crystal	symmetry	case	theory	remark	result
clean Si(001)-(2×1) surface	-	band of the antisymmetric Si-H stretch of SiH2 bonded to Si (one mode per cell) at the reacting site after the step Si2H6(g) → Si2H5* + H* (at the two atoms of one dimer (bare Si and bare Si)), cell covering 2.4 square nanometres	GGA-PBEsol	the product may have lower forms	harmonic wavenumber 2134 cm-1
hydroxylated α-cristobalite SiO2(101) (single silanols, 4.9 OH/nm²)	-	band of the torsion of OH bonded to Si (one mode per cell) at the reacting site before the step O-Hf(C5H5)(NMe2)2* → O-HfH(C5H5)(NMe2)* + MeN=CH2 (earlier: HfCp(NMe2)3 binds at O-H and loses NMe2 as HNMe2), cell covering 1.6 square nanometres	rev-vdW-DF2	such values missed their lab check in r2SCAN+rVV10	harmonic wavenumber 1006 cm-1
corundum (alumina)	-	C(Al)-C(Al) pair, charge -4, C1 symmetry, local vibrational mode: the 5th highest of 5, mostly of atoms other than the defect's C and C	r²SCAN	its lab check passed, but had no case like this	harmonic wavenumber 934 cm-1; harmonic wavenumber (¹³C in place of ¹²C at both of the defect's C) 931 cm-1
beta-silicon nitride	-	C(Si)-P(Si) pair, charge -1, C1 symmetry, local vibrational mode: the 3rd highest of 5, in a phonon gap	HSE06 at r2SCAN's lattice	its lab check passed, but had no case like this	harmonic wavenumber 825 cm-1
hydroxylated m-HfO2(-111) with 2.3 terminal and 2.3 bridging OH groups per nm²	-	band of the O-H stretch of hydrogen-bonded OH bonded to two Hf (the higher in wavenumber of 2 such; one mode per cell) at the reacting site after the step O-H* + Hf(OMe)4 → O-Hf(OMe)3* + MeOH, cell covering 1.3 square nanometres	GGA-PBEsol	such values missed their lab check in r2SCAN+rVV10; the product may have lower forms	harmonic wavenumber 3221 cm-1
rocksalt magnesium oxide	-	B(Mg)-H(i) pair, charge 0, C3v symmetry, local vibrational mode: the highest of 4, mainly a stretch of B-H	HSE06 at r2SCAN's lattice	-	harmonic wavenumber 3033 cm-1
gaseous YI2	-	name: yttrium diiodide	ωB97X-D3(BJ)	-	harmonic wavenumber (mode 1 of 3 in ascending order) 28 cm-1; harmonic wavenumber (mode 2 of 3 in ascending order) 188 cm-1; harmonic wavenumber (mode 3 of 3 in ascending order) 275 cm-1
GaN(0001) with 0.75 ML NH2 and 0.25 ML NH3 on the top-layer Ga atoms	-	band of the torsion of NH2 bonded to Ga (the highest in wavenumber of 4 such; one mode per cell), cell covering 1.0 square nanometres	r2SCAN+rVV10	the slab has an unscreened polarization field	harmonic wavenumber 600 cm-1
otherwise H-terminated Ge(110)	-	band of the Ge-H stretch of GeH bonded to three Ge (one mode per cell) at the reacting site before the step PH3(g) → PH2* + H* (at two bonded surface atoms (bare Ge and bare Ge)), cell covering 1.4 square nanometres	r2SCAN+rVV10	-	harmonic wavenumber 2020 cm-1; anharmonic wavenumber (Morse estimate) 1939 cm-1; harmonic wavenumber with D in place of H 1438 cm-1
4H-silicon carbide	P63mc, #186	C(Si)-F(C) pair, 4H polytype, charge +3, Cs symmetry, local vibrational mode: the 2nd highest of 2	PBEsol at r2SCAN's lattice	may lie within the host's longitudinal optical band	harmonic wavenumber 1030 cm-1